collision-limit rate theory on ωB97M-V//ωB97X-D3(BJ) gives the gas-phase ligand-exchange reaction AlH₂(CH₃) + BH₃ → AlH₃ + BH₂CH₃ (remark: not checked against measurements; no saddle was found, and the real rate may be far lower; the pair may be trapped as a complex) an upper bound on log₁₀(k∞/k_coll) at 300 °C of -0.1 and an upper bound on log₁₀(k∞/k_coll) at 400 °C of -0.1. collision-limit rate theory on ωB97M-V//ωB97X-D3(BJ) predicts that the gas-phase ligand exchange Hf(N(CH3)2)3Cp + Zn(C2H5)2 → Hf(N(CH3)2)2(C2H5)Cp + Zn(N(CH3)2)(C2H5) (remark: not checked against measurements; no saddle was found, and the real rate may be far lower; one step's saddle wasn't found in DFT) has an upper bound on log₁₀(k∞/k_coll) at 100 °C of -8.8, an upper bound on log₁₀(k∞/k_coll) at 200 °C of -6.9, an upper bound on log₁₀(k∞/k_coll) at 300 °C of -5.6 and an upper bound on log₁₀(k∞/k_coll) at 400 °C of -4.7. collision-limit rate theory on ωB97M-V//ωB97X-D3(BJ) predicts that the gas-phase ligand-exchange reaction YCl₃ + AlH(CH₃)₂ → YHCl₂ + Al(CH₃)₂Cl (remark: not checked against measurements; no saddle was found, and the real rate may be far lower; the pair may be trapped as a complex) has an upper bound on log₁₀(k∞/k_coll) at 100 °C of -7.1, an upper bound on log₁₀(k∞/k_coll) at 200 °C of -5.4, an upper bound on log₁₀(k∞/k_coll) at 300 °C of -4.3 and an upper bound on log₁₀(k∞/k_coll) at 400 °C of -3.5. collision-limit rate theory on ωB97M-V//ωB97X-D3(BJ) predicts that the gas-phase formation of Co(CH₃O)Cl and HCl from CoCl₂ and CH₃OH by protonolysis (remark: this method missed its lab check on rates; no saddle was found, and the real rate may be far lower) has an upper bound on log₁₀(k∞/k_coll) at 100 °C of -7.8, an upper bound on log₁₀(k∞/k_coll) at 200 °C of -6.0, an upper bound on log₁₀(k∞/k_coll) at 300 °C of -4.9 and an upper bound on log₁₀(k∞/k_coll) at 400 °C of -4.1. collision-limit rate theory on ωB97M-V//ωB97X-D3(BJ) gives the gas-phase formation of Al(CH₃S)Cl₂ and HCl from AlCl₃ and CH₃SH by protonolysis (remark: this method missed its lab check on rates; no saddle was found, and the real rate may be far lower) an upper bound on log₁₀(k∞/k_coll) at 100 °C of -6.9, an upper bound on log₁₀(k∞/k_coll) at 200 °C of -5.5, an upper bound on log₁₀(k∞/k_coll) at 300 °C of -4.7 and an upper bound on log₁₀(k∞/k_coll) at 400 °C of -4.1. collision-limit rate theory on ωB97M-V//ωB97X-D3(BJ) predicts that the gas-phase protolysis ScBr2I + HI → ScBrI2 + HBr (remark: this method missed its lab check on rates; no saddle was found, and the real rate may be far lower) has an upper bound on log₁₀(k∞/k_coll) at 100 °C of -1.9, an upper bound on log₁₀(k∞/k_coll) at 200 °C of -1.5, an upper bound on log₁₀(k∞/k_coll) at 300 °C of -1.3 and an upper bound on log₁₀(k∞/k_coll) at 400 °C of -1.1. collision-limit rate theory on ωB97M-V//ωB97X-D3(BJ) predicts that the gas-phase formation of Al(OH)₃ and HCl from Al(OH)₂Cl and H₂O by protonolysis (remark: this method missed its lab check on rates; no saddle was found, and the real rate may be far lower) has an upper bound on log₁₀(k∞/k_coll) at 100 °C of -3.8, an upper bound on log₁₀(k∞/k_coll) at 200 °C of -3.2, an upper bound on log₁₀(k∞/k_coll) at 300 °C of -2.7 and an upper bound on log₁₀(k∞/k_coll) at 400 °C of -2.4. collision-limit rate theory on ωB97M-V//ωB97X-D3(BJ) gives the gas-phase ligand-exchange reaction HfHCl₃ + BH₃ → HfH₂Cl₂ + BH₂Cl (remark: not checked against measurements; no saddle was found, and the real rate may be far lower; the pair may be trapped as a complex) an upper bound on log₁₀(k∞/k_coll) at 100 °C of -14.5, an upper bound on log₁₀(k∞/k_coll) at 200 °C of -11.2, an upper bound on log₁₀(k∞/k_coll) at 300 °C of -9.1 and an upper bound on log₁₀(k∞/k_coll) at 400 °C of -7.6.